{"formula": "Hf₂IrPd(001)", "sg": "C2/m, monoclinic", "case": "6.6 Å slab", "xc": "r2SCAN", "density of states within about 0.2 eV of the Fermi level [states/eV per atom]": 0.854}
{"formula": "NbW2Mo", "sg": "Immm", "case": "(010) surface, 9.0 Å film", "xc": "r2SCAN", "density of states within about 0.2 eV of the Fermi level [states/eV per atom]": 0.648}
{"formula": "LaPdAuSn₂(100)", "sg": "P4/nmm, tetragonal", "case": "4.6 Å slab", "xc": "PBEsol", "density of states within about 0.2 eV of the Fermi level [states/eV per atom]": 0.805}
{"formula": "ScHf2Zr4", "sg": "R-3m", "case": "(11-20) surface, 7.9 Å film", "xc": "BEEF-vdW", "density of states within about 0.2 eV of the Fermi level [states/eV per atom]": 1.203}
{"formula": "PdCuAl₂(110)", "sg": "Fm3̄m, cubic", "case": "10.6 Å slab", "xc": "r²SCAN+SOC", "remark": "doubtful", "density of states within about 0.2 eV of the Fermi level [states/eV per atom]": 0.284}
{"formula": "IrCo₂Al", "sg": "P4/mmm, tetragonal", "xc": "LDA", "density of states within about 0.2 eV of the Fermi level [states/eV per atom]": 1.321, "mean Fermi velocity [10⁵ m/s]": 2.435}
{"formula": "ordered NbW₀.₅Mo₀.₅(110)", "sg": "Fm3̄m, cubic", "case": "6.8 Å slab", "xc": "BEEF-vdW", "density of states within about 0.2 eV of the Fermi level [states/eV per atom]": 1.131}
{"formula": "AgInBi", "sg": "Immm", "case": "(001) surface, 17.6 Å film", "xc": "HISS", "remark": "doubtful", "density of states within about 0.2 eV of the Fermi level [states/eV per atom]": 0.349}
{"formula": "LiCaSn(112̄0)", "sg": "P6̄m2, hexagonal", "case": "7.3 Å slab", "xc": "HSE06", "density of states within about 0.2 eV of the Fermi level [states/eV per atom]": 0.152}
{"formula": "Rh₅Cu(110)", "sg": "C2/m, monoclinic", "case": "10.2 Å slab", "xc": "PBEsol", "density of states within about 0.2 eV of the Fermi level [states/eV per atom]": 1.711}
{"formula": "PdZrAs₂", "sg": "P4/nmm, tetragonal", "xc": "MGGAC", "density of states within about 0.2 eV of the Fermi level [states/eV per atom]": 0.553}
{"formula": "MnNiN₂(110)", "sg": "I4̄2d, tetragonal", "case": "4.5 Å slab", "xc": "r2SCAN", "density of states within about 0.2 eV of the Fermi level [states/eV per atom]": 0.559}